{"formula": "ZrTi2VSi4", "sg": "Pmm2", "xc": "r²SCAN", "atomic volume [A^3/atom]": 15}
{"formula": "YAlO3", "sg": "Imma", "xc": "PBEsol", "conduction-band effective mass [m_0]": 0.78}
{"formula": "bridgmanite (MgSiO3)", "sg": "Pnma", "case": "at 2.5 GPa", "xc": "r²SCAN", "enthalpy relative to the Cm phase [meV per atom]": -195.3}
{"formula": "GeSi7", "sg": "Cm", "xc": "PET-MAD-S 1.6 (machine-learned potential)", "atomic volume [A^3/atom]": 20}
{"formula": "SnSi2Ge3", "sg": "P3m1", "case": "+1% uniaxial strain along [0001], other dimensions held", "xc": "LDA", "remark": "without LO-TO splitting", "highest Γ-point phonon frequency [cm-1]": 388}
{"formula": "Hf2ZrTiO8", "sg": "P-42m", "case": "-3% uniaxial strain along [110], other dimensions held", "xc": "PBEsol", "remark": "doubtful", "energy relative to the unstrained structure [meV per atom]": 10.23}
{"formula": "SnS", "sg": "P6_3mc", "xc": "rev-vdW-DF2", "remark": "doubtful", "unit-cell parameter c [Å]": 7.947}
{"formula": "SnReS4", "sg": "P-6m2", "case": "+1.5% uniaxial strain along [1-100]", "xc": "PBE+D3(BJ)", "calculated band gap Eg [eV]": 0.0}
{"formula": "V2CP", "sg": "P6_3/mmc", "case": "on the lattice of Nb2CP", "xc": "PBEsol", "DOS within ~0.2 eV of EF [states/eV per atom]": 0.655}
{"formula": "MgCdGa", "sg": "I-4m2", "xc": "PBE+D3(BJ)", "DOS within ~0.2 eV of EF [states/eV per atom]": 0.424, "avg. Fermi velocity vF [10⁵ m/s]": 11.22}
{"formula": "YIn2GaO6", "sg": "R3", "case": "+2% uniaxial strain along [1-100], other dimensions held", "xc": "PBE", "energy relative to the unstrained structure [meV per atom]": 3.957, "tension-positive uniaxial stress [GPa]": 4.893}
{"formula": "SnZnSi2O6", "sg": "C2/c", "case": "+1.5% biaxial strain in the (100) plane", "xc": "r²SCAN", "atomic volume [A^3/atom]": 14}